DFT results

r²SCAN+rVV10 predicts that amorphous Si48Al27Ca25 oxide (remark: a learned potential made the glass) has a density (d) of 2.638 g/cm3, an elastic modulus (E) of 74.5 GPa, a mean cation coordination number of 4.55, an average bond length d_avg of 1.928 angstrom and a formation energy relative to the pure elements of -3.16 eV per atom.